Formula & Symmetry & Case & Theory & Result & lab value \\
\hline
rhombohedral YAl(BO3)2 & No. 148 & - & HSE06 & calculated smallest direct band-gap energy Eg,dir 7.48 eV & - \\
RuO2 & Pa-3 & no spin & r2SCAN & crystal density 7.80 g/cc; atomization energy per atom 5.11 eV atom⁻¹; electronic DOS g(EF) 0.452 per eV per atom & RuO2 (P42/mnm): cohesive energy 5.02 eV per atom (heats of formation); RuO2 (tetragonal, P42/mnm): density 6.97 g/cm³ (relative density) \\
monoclinic CaMnZnP2(102) surface & No. 10 & - & r2SCAN & E_surf 0.7 J/m^2 & - \\
L12 Fe3Pd & - & - & r2SCAN & magnetic moment per atom 2.3 μB per atom & - \\